{"formula": "F6 Li1 Rb1 Rh1 (11-20)", "sg": "No. 149", "case": "10.5 Å film", "xc": "DFT-PBEsol", "work function [eV]": 6.69}
{"formula": "Mn5 Mo1 V4 (110)", "sg": "No. 123", "case": "8.1 Å film", "xc": "DFT (r2SCAN)", "work function [eV]": 4.79}
{"formula": "In3 Ir2 Ti1 Zr2 (010)", "sg": "No. 38", "case": "6.4 Å film", "xc": "DFT (LDA)", "work function [eV]": 3.91}
{"formula": "ScGeTe3", "case": "sheet", "xc": "N12", "work function [eV]": 5.00}
{"formula": "Ru2 Ta1 Ti3 (110)", "sg": "No. 123", "case": "8.6 Å film", "xc": "r2SCAN+SOC", "work function [eV]": 4.46}
{"formula": "Mg1 Zn2 Zr1 (110)", "sg": "No. 123", "case": "6.5 Å film", "xc": "DFT-PBEsol", "work function [eV]": 3.83}
{"formula": "Mo2C (dimolybdenum carbide)", "sg": "No. 162", "case": "(10-10) surface, 9.0 Å film", "xc": "DFT (r2SCAN)", "work function [eV]": 4.47, "measured": "Mo2C (phase not stated): work function 4.74 eV"}
{"formula": "Ga3 Pt2 Sc3 (10-10)", "sg": "No. 189", "case": "18.3 Å film", "xc": "hybrid DFT (HSE06)", "work function [eV]": 3.65}